DFT results

GGA-PBEsol gives a (11-20) slab of BiAuSr (space group P6_3mc) (slab thickness = 12.1 Å) a work function of 3.59 eV.